Calculated properties

Lu3ScGa2Al2O12 (R3) by PBE -> isotropic shear modulus μ (Hill approximation) 77.03 GPa, E_Hill 197.4 GPa, second-order elastic constant C11 315.0 GPa, second-order elastic constant C12 151.5 GPa, second-order elastic constant C13 76.95 GPa, second-order elastic constant C33 188.4 GPa